DFT results

We ran LDA on trigonal Lu3C [P-3m1] and found that its shear modulus μ is 32 GPa and its Young's modulus (Y) is 84 GPa.